Calculated properties

Formula  Symmetry  Case  Method  Remark  Result
KTlS3  Cmc21, #36  applied [001]–[010] shear of +3.38%  r2SCAN  without LO-TO splitting  top zone-centre optical mode 460 cm-1
Pd3O8  R-3  on the lattice of Ni3O8  SevenNet-l3i5 (machine-learned potential)  -  lowest q = 0 optical phonon frequency ν_opt (minus sign if imaginary) 129.3 cm-1
Ti2Pt2GeSi  R3m, #160  -  HSE06  -  lowest q = 0 optical phonon frequency ν_opt (minus sign if imaginary) 62.48 cm-1
ScAlSi2O7  C2, #5  cell parameters taken from LuAlSi2O7  SG4  -  average high-frequency dielectric constant 3.442; long-wavelength index of refraction (isotropic average) 1.855
GaAlN2  P4/mmm, #123  +2% (100) biaxial strain, out-of-plane dimension fixed  rMS-RPBEl  -  strain energy 10.90 meV/atom; direction-averaged in-plane stress σip (positive for tension) 11.62 GPa
KIrSe2  R-3m, #166  -  PBEsol  -  average electron effective mass 0.30 m_e
In3AlSb2As2  C2  at 1 GPa  PBEsol  -  theoretical band gap 0.2 eV
NiPtPb2  P-3m1, #164  -  r²SCAN-L  -  average volume per atom 21 Å3/atom
HfZrRh2P2  R3m, #160  -  PBEsol+DMFT  -  largest screened d-shell local moment in the paramagnetic phase 0.039 Bohr magnetons; largest instantaneous d-shell magnetic moment 1.194 Bohr magnetons
MnSn2  P4/mmm, #123  -  HSE06  not the ground state  lowest q = 0 optical phonon frequency ν_opt (minus sign if imaginary) 29.16 cm-1
Rb2Mg2PAs  P4mm  -  mBEEF  -  average electron effective mass 0.21 m_e
BaSrCa3Te5  Cm, #8  -  PBEsol  -  lattice parameter along the a axis 15.21 Å; cell length b 4.590 Å; lattice constant c 11.26 Å; mass density 4.776 g/cm^3; mean nearest-neighbour distance 3.187 Å; lattice angle β of the conventional cell 119.6 degrees
TiIrZn2  F-43m, #216  -  PBEsol  -  lowest q = 0 optical phonon frequency ν_opt (minus sign if imaginary) 119.5 cm-1
Zr2TaNb5S12  P1, #1  -  PBEsol  without LO-TO splitting  top zone-centre optical mode 424 cm-1
CsCaP  P4/nmm, #129  -0.5% equibiaxial strain in (001)  r2SCAN  without LO-TO splitting  top zone-centre optical mode 246 cm-1
Ti2AgPdGa2  P-6m2, #187  external pressure of 12 GPa  HSE06  without LO-TO splitting  top zone-centre optical mode 309 cm-1